| crystal | space group | method | electron effective mass [m₀] |
|---|---|---|---|
| Sr₃SbBr₃ | Pm-3m, #221 | LDA | 0.39 |